compound	system	theory	remark	result
Al(acac)I adsorbed on Al/Sc-terminated Al3Sc(111)	acac: acetylacetonate	rev-vdW-DF2	some starts fell apart, so it may be short-lived	length of the longest C-C bond within the adsorbed species 1.52 Å; longest C-O bond length in the adsorbate 1.47 Å; Al–I bond length in the adsorbate 2.61 Å
Ti(CH3CH(CH2)CH3)F3 adsorbed on Al-terminated Al3Ti(110)	-	rev-vdW-DF2	-	length of the longest C-C bond within the adsorbed species 1.55 Å; longest Ti-F bond length in the adsorbate 2.02 Å